Computed values

The (001) surface of Au5Cu4Ga2 in C2/m (9.6 Å film) was studied in DFT-HSE06, where its work function φ equals 4.64 eV. The (101) facet of tetragonal HgS in P4$_2$/mnm (14.4 Å thick film) was studied in DFT-r2SCAN, where its computed band gap equals 2.22 eV. In experiments on bulk HgS (cinnabar (alpha), P3121), the band gap is 2.1 eV (direct). A Lu-on-Y substitution (next to 4 P) in monoclinic AsP$_2$Y$_4$ in P2$_1$/m (1 of 16 replaced) was studied in PET-MAD-S 1.6 (machine-learned potential), where its energy of substitution equals 0.27 eV. Within DFT-PBEsol, hexagonal Bi$_2$Ge$_3$O$_9$ in P6$_3$/m is found to have a formation enthalpy of -1.57 eV per atom. Within r²SCAN+D3(BJ), monoclinic BrClTh in P2$_1$/m is found to have a length of lattice vector a of 6.285 angstrom, a lattice parameter b of 3.635 angstrom and a c-axis length of 7.354 angstrom. hexagonal Cu$_6$La$_2$Sr in P6/mmm was studied in DFT-HSE06, where its density of states N(E) averaged over approximately E$_F$ ± 0.4 eV equals 0.504 states/eV per atom. A Hf-on-Ca substitution in tetragonal Ca$_2$GaNi$_3$Si$_4$ in P-4m2 (1 of 8 replaced) was studied in DFT-PBEsol, where its energy of substitution equals -0.29 eV. Within PBEsol+U, the (010) facet of monoclinic Bi$_2$FeO$_6$Sn in P2$_1$/c (6.0 Å thick film) is found to have a largest atomic spin magnetic moment of 3.646 μ_B.